| compound | system | method | remark | result |
|---|---|---|---|---|
| an O vacancy with added 2 H near the interface of amorphous SiO2 on amorphous InGaZnO4 | 0.3 Å into the amorphous SiO2 from interface 1 | TASK | one site in one model; the passivant doesn't stay bonded at the defect; its depth differs with its charge; the same calculation in HSE06 missed its lab check | +4/+2 CTL referenced to the VBM of amorphous InGaZnO4 0.51 eV |
| single oxygen vacancy with an added NH unit near the amorphous Al2O3/amorphous InGaZnO4 heterointerface | 5.1 Å into the amorphous Al2O3 from interface 1 | TASK | one site in one model; one charge is only metastable; the glass itself may hold the carrier; the passivant doesn't stay bonded at the defect; the same calculation in HSE06 missed its lab check | +1/0 CTL referenced to the VBM of amorphous InGaZnO4 -0.68 eV |